| crystal | space group | theory | magnetic moment [μB per atom] |
|---|---|---|---|
| Co2AlTe | I4/mmm | r2SCAN | 0.0 |